DFT-r2SCAN predicts that the neutral Ta vacancy (V_Ta) (site 2 of 3) in TiTa5C3 (R3) (supercell size: 36 atoms, reference: pure elements) has a formation energy of 5.70 eV. r2SCAN+D3(BJ)-ATM predicts that a neutral Nb vacancy (site 4 of 4) in Nb4MoS10 (R3m) (45-atom cell, from the pure elements) has a formation energy of 5.66 eV. vdW-DF-C09 gives a neutral Mo-on-Se antisite (Mo_Se) (site 2 of 5) in a sheet of NbMo4SSe9 (supercell size: 30 atoms, reference: pure elements) (remark: doubtful: it includes the strain energy of another functional's geometry) a formation energy of 4.14 eV. DFT-PBEsol predicts that the neutral K vacancy (V_K) in CsK2Au3Sb2 (R-3m) (supercell size: 32 atoms, reference: pure elements) (remark: doubtful) has a formation energy of 1.67 eV. OFR2 gives a neutral Ti interstitial (Ti_i) in Ti4N3 (Cmmm) (28-atom supercell, N-rich conditions) (remark: doubtful: it includes the strain energy of another functional's geometry) a formation energy of 10.24 eV. DFT-HSE06 predicts that a neutral S-on-Te antisite (S_Te) (site 6 of 6) in WMoSTe3 (P3m1) (supercell size: 48 atoms, reference: pure elements) (remark: doubtful: it includes the strain energy of another functional's geometry) has a formation energy of -0.93 eV. DFT-PBEsol predicts that neutral H in an interstitial position (H_i) in HfZrCTe (P63mc) (supercell size: 32 atoms, reference: pure elements) has a formation energy of 0.71 eV. PET-OMAD-S (machine-learned potential) predicts that a neutral Ti-on-Cu antisite (Ti_Cu) (next to 4 Co, 4 Cu and 6 Ti) in Ti4CoCu3 (I4mm) (supercell size: 32 atoms, reference: pure elements) has a formation energy of 0.75 eV. DFT-PBEsol gives a neutral Sc-on-In antisite (site 2 of 2) in Sc12TiIn3 (P4/mmm) (32-atom cell, from the pure elements) a formation energy of 1.74 eV. optB88-vdW predicts that the neutral Ti vacancy (V_Ti) (site 2 of 3) in ZrTi3Pt4Si4 (Pm) (supercell size: 24 atoms, reference: pure elements) (remark: doubtful: it includes the strain energy of another functional's geometry) has a formation energy of 2.83 eV. DFT-r2SCAN gives neutral N in an interstitial position (N_i) in MoCuAl2 (Cmmm) (supercell size: 32 atoms, reference: pure elements) a formation energy of 0.04 eV. DFT-PBEsol gives the neutral Al vacancy (V_Al) in Zr3CuAl3Ge2 (P-62m) (supercell size: 27 atoms, reference: pure elements) a formation energy of 2.06 eV. MS-B86bl predicts that a neutral O vacancy (site 3 of 3) in Sr2ZrTaO6 (P-1) (30-atom cell, from the pure elements) (remark: doubtful: it includes the strain energy of another functional's geometry) has a formation energy of 6.21 eV. DFT-r2SCAN gives the neutral Cu vacancy (V_Cu) (4-fold site) in La2PdCu3Al4 (P-4m2) (supercell size: 40 atoms, reference: pure elements) a formation energy of 0.85 eV. DFT-PBEsol predicts that the neutral Ge vacancy (V_Ge) (site 2 of 3) in ScGe2 (C2/c) (48-atom supercell, Ge-rich conditions) has a formation energy of 1.47 eV. DFT-HSE06 predicts that the neutral N vacancy (V_N) (site 2 of 7) in Ga4Al4N7As (Cm) (supercell size: 32 atoms, reference: pure elements) (remark: doubtful: it includes the strain energy of another functional's geometry) has a formation energy of 3.43 eV. DFT (LDA) predicts that a neutral F interstitial in Al8PAs3Sb4 (C2) (32-atom cell, from the pure elements) (remark: doubtful: it includes the strain energy of another functional's geometry) has a formation energy of -3.26 eV. DFT-r2SCAN gives the neutral Na vacancy (V_Na) (site 1 of 2) in Na2NiPbO4 (P2/m) (supercell size: 32 atoms, reference: pure elements) a formation energy of 3.07 eV. PET-OMAD-S (machine-learned potential) gives a neutral H interstitial in BaIrGa2 (P63/mmc) (32-atom cell, from the pure elements) a formation energy of -0.51 eV. DFT-r2SCAN gives a neutral Al-on-Zr antisite in Zr2FeAl3 (R-3m) (24-atom cell, from the pure elements) a formation energy of 1.08 eV. rVV10 gives the neutral Pt vacancy (V_Pt) (next to 3 Se and 3 Te) in TiPt2Se3Te3 (P3m1) (supercell size: 36 atoms, reference: pure elements) a formation energy of 2.48 eV. DFT-r2SCAN gives a neutral V vacancy (next to 4 Ru and 4 V) in TaV2Ru (F-43m) (32-atom cell, from the pure elements) a formation energy of 4.04 eV. DFT-r2SCAN predicts that a neutral Sc-on-Ga antisite (Sc_Ga) (site 2 of 2) in Sc4PdGa3 (P4/mmm) (supercell size: 32 atoms, reference: pure elements) has a formation energy of 1.74 eV. SevenNet-0 (machine-learned potential) predicts that the neutral Zn vacancy (V_Zn) (site 1 of 3) in Cd3Zn3S4Te2 (Cm) (supercell size: 36 atoms, reference: pure elements) has a formation energy of 1.37 eV.